According to hybrid DFT (HSE06), trigonal HfZr4Se10 (P-3m1, no. 164) has a theoretical smallest direct gap of 1.789 eV. At the DFT (LDA) level, tetragonal SrCa3S4 (P4/mmm, no. 123) (remark: doubtful) shows a mean electron effective mass of 0.39 electron masses. According to DFT-PBEsol, hexagonal KTlGe (P-6m2, no. 187) has a density of states within about 0.2 eV of the Fermi level of 0.138 states/eV per atom. According to OFR2, rhombohedral BaIr2Ni (R3m, no. 160) has a volume of 22 Å³ per atom. According to B3PW91, tetragonal In5GaAs6 (P-4m2, no. 115) (at the lattice parameters of In5GaP6) has a theoretical band gap of 1.4 eV. According to r2SCAN-L, rhombohedral Ta2VCo3 (R-3m, no. 166) has a density of states within about 0.4 eV of the Fermi level of 1.081 states/eV per atom. At the DFT (r2SCAN) level, monoclinic MgHfO3 (magnesium hafnate) (C2/m, no. 12) shows a volume of 13 Å³ per atom. At the rVV10 level, Ta4CN3 (Pm) shows a volume of 12 Å³ per atom. At the GFN1-xTB (tight binding) level, rhombohedral Ga2AlBP4 (R3m, no. 160) shows a volume of 20 Å³ per atom. According to r2SCAN+D3(BJ), 1T-vanadium(IV) sulfide (applied [11-20]–[0001] shear of +2.25%) has a density of states within about 0.2 eV of the Fermi level of 0.328 states/eV per atom, a mean Fermi velocity of 1.521 10⁵ m/s, a spin polarisation near the Fermi level of 68.01 %, a largest spin moment on one atom of 1.089 μB, an energy relative to the unstrained cell of 0.535 meV/atom and a shear stress of 0.440 GPa. According to HISS, rhombohedral BaCa3Si8 (R32, no. 155) has a volume of 22 Å³ per atom. According to hybrid DFT (HSE06), tetragonal Al3AsSb2 (P-4m2, no. 115) (remark: doubtful: it includes the strain energy of another functional's geometry) has a formation energy of -0.4 eV per atom. At the DFT-PBEsol level, rhombohedral Sc3In2Al2N7 (R-3m, no. 166) (-1% (0001) biaxial strain) shows a volume of 11 Å³ per atom. At the r2SCAN+D3(BJ)-ATM level, cubic Fr2LaInI6 (Fm-3m, no. 225) (remark: without LO-TO splitting) shows a highest zone-center phonon frequency of 136 cm⁻¹. According to r2SCAN+SOC, orthorhombic Nb3Ir2NiZnAl2 (Amm2, no. 38) has a density of states within about 0.2 eV of the Fermi level of 0.407 states/eV per atom. At the PBEsol+DMFT level, cubic RuIr7 (Fm-3m, no. 225) shows a largest lasting moment of a d shell in the paramagnet of 0.136 μB, a largest instantaneous moment of a d shell of 1.573 μB and a mass enhancement of the quasiparticles of 1.035.